DFT results

- monoclinic HfO2 in P21/c, Ba on the Hf site paired with Ba on the Hf site, charge -1, spin 1/2, about C1 symmetry, nucleus: O with 1 O at 2.01 Å and 3 Hf at 2.07 to 2.28 Å, 2.01 Å from the atom with the most spin: HSE06 hybrid DFT (remark: this charge is never the stable one) principal component of A(¹⁷O) with the smallest absolute value -23.1 MHz, ¹⁷O HFC principal value Aii (second largest in magnitude) -24.3 MHz, largest-magnitude principal value of the ¹⁷O hyperfine tensor -235 MHz, core correction A1c to the ¹⁷O Fermi-contact hyperfine coupling 60.5 MHz